Calculated properties

Formula; Symmetry; Case; Method; Remark; Static relative permittivity; experimental value
Li2ClBr; P3m1; +2% biaxial strain in the (0001) plane, other dimensions held; DFT-PBEsol; -; 5.1; -
lanthanum sesquioxide (La2O3); P6/mmm; -; DFT-PBEsol; -; 19.8; La2O3 (hexagonal, P-3m1): static permittivity 30
ordered Ge0.5Si2.5N4; I-4; (100) plane strained biaxially by +4.5%, remaining dimensions unchanged; DFT-PBEsol; -; 10.4; -
rutile hafnium(IV) oxide; -; -3% uniaxial deformation along [100]; DFT-PBEsol; -; 25.9; unstrained HfO2 (phase not stated): static permittivity 25 (bulk value)
Mg4HfN4; P-43m; -; DFT-PBEsol; -; 10.7; -
cubic dirubidium sulfide; -; at 1.5 GPa; DFT-PBE; -; 5.9; -
CaTiO3; P4mm; -; DFT-PBE; -; 21.3; CaTiO3 (Pnma): static permittivity 160 (ceramic, microwave frequency)
ordered Mg0.5Zn0.5O; R3m; at 8 GPa; DFT-PBEsol; -; 6.9; -
Cd2ZnS2Se; P3m1; +2.4% uniaxial deformation along [11-20]; DFT-PBE; doubtful; 10.8; -
CuPt-ordered Ga0.5Al0.5As; R3m; -; DFT-PBE; doubtful; 14.5; -
ordered In1.5Ga0.5O3; R3; -; DFT-PBE; doubtful; 14.8; -
matlockite (PbFCl); P4/nmm; -1.5% uniaxial deformation along [001]; DFT-PBEsol; -; 38.8; -